Calculated properties

- TiNbRuCo (P4mm, No. 99): PBE density 8.538 g/cm³, mean distance to the nearest neighbour 2.636 Å, lattice constant a 3.066 Å, lattice constant c 6.223 Å, mean distance from the Nb site to its 14 nearest neighbours 2.870 Å
- W4Ti (R-3m): PBEsol density 16.70 g/cm³, mean distance to the nearest neighbour 2.706 Å, lattice constant a 4.438 Å, lattice constant c 13.70 Å, mean distance from the Ti site to its 8 nearest neighbours 2.740 Å
- In2BSb3 (P-3m1, No. 164): PBEsol density 7.146 g/cm³, mean distance to the nearest neighbour 2.890 Å, lattice constant a 3.393 Å, lattice constant c 14.12 Å, mean distance from the B site to its 6 nearest neighbours 2.420 Å
- NiSnI6 (R3, No. 146): rev-vdW-DF2 density 5.517 g/cm³, mean distance to the nearest neighbour 2.758 Å, lattice constant a 7.023 Å, lattice constant c 19.85 Å, mean distance from the I site to its 2 nearest neighbours 2.824 Å